Calculated properties

rev-vdW-DF2//r2SCAN+rVV10 gives the reaction O-H* + HfCp2Cl2 → O-Hf(C5H5)2Cl* + HCl (first ligand exchange) on hydroxylated α-cristobalite SiO2(101) with 4.9 single silanols per nm² (A = 1.63 nm² per surface cell) (remark: not checked against measurements) an adsorption energy of the reactant before it reacts (negative values mean binding) of -0.79 eV, an overall reaction energy, from separated reactants to separated products of -0.17 eV, a best-site reaction energy including product desorption, from separated reactants to separated products (best of the sites found) of -0.42 eV, an energy of reaction from isolated reactants to adsorbed products, before any product desorbs of -0.65 eV and a desorption energy of the gaseous product of 0.48 eV.
RPBE//r2SCAN+rVV10 predicts that the reaction SiHCl(g) + H* → SiH2Cl* (insertion in a surface bond) at a surface Si atom on H-covered Si(110) (1.25 nm² cell) (remark: not checked against measurements) has an adsorption energy of the reactant before it reacts (negative values mean binding) of -0.19 eV and a reaction energy from separated reactants to product of -1.70 eV.